formula & system & theory & remark & zinc-67 quadrupolar coupling C_Q [MHz] \\
\hline
InGaZnO$_{4}$ (amorphous, low density, 4.75 g/cm³) & Zn atom (bonded to 3 O and 1 H; to 4 O without the defect; 1.94 Å from the defect) at an O vacancy holding one H (charge +1; as H on metal; the missing O was bonded to 1 Ga and 2 Zn; nearest metals Ga at 1.8 Å, Zn at 2.1 Å, Zn at 2.8 Å, In at 3.1 Å and Ga at 3.7 Å) & HSE06 on r2SCAN geometries & such values missed their lab check; a learned potential made the glass & 33.7 \\